Computed values

At the DFT-r2SCAN level, TiAs2 (space group Pnnm, no. 58) shows a density of 6.36 g/cm³, an energy above competing phases of 11 meV/atom, a cohesive energy of 4.17 eV/atom and a states at Fermi level of 0.18 per eV per atom.

At the DFT-r2SCAN level, Y3Co4 (space group Immm, no. 71) shows a density of 6.16 g/cm³, an energy above competing phases of 22 meV/atom, a cohesive energy of 4.57 eV/atom and a states at Fermi level of 0.23 per eV per atom.

At the r2SCAN+U level, MnTi2F9 (space group P-3m1, no. 164) shows a density of 2.87 g/cm³, an energy above competing phases of 30 meV/atom and a states at Fermi level of 0.16 per eV per atom.

According to r2SCAN+U, SrFe2(SeO3)4 (space group P2/m) has a density of 4.26 g/cm³ and an energy above competing phases of 5 meV/atom.

According to r2SCAN+rVV10, Sc5In2Bi2 (space group Cmce, no. 64) has a density of 6.55 g/cm³, an energy above competing phases of -6 meV/atom, a cohesive energy of 4.18 eV/atom and a states at Fermi level of 0.55 per eV per atom.

As measured, Nb3Sn (Pm-3n) has a density of 8.92 g/cm³ (Cr3Si type, from X-ray cell, X-ray density). According to DFT-PBEsol, A15 Nb3Sn (space group Pm-3n, no. 223) has a density of 9.08 g/cm³, an energy above competing phases of -63 meV/atom and a states at Fermi level of 1.86 per eV per atom.

Measurements on SrSiO3 (monoclinic, C2/c) find a density of 3.65 g/cm³. According to DFT-r2SCAN, SrSiO3 (space group Pm-3m, no. 221) has a density of 5.55 g/cm³, an energy above competing phases of 284 meV/atom and a cohesive energy of 5.96 eV/atom.

At the DFT-r2SCAN level, AgZn2GaO4 (space group I-42m, no. 121) shows a density of 6.12 g/cm³, an energy above competing phases of 81 meV/atom and a cohesive energy of 3.92 eV/atom.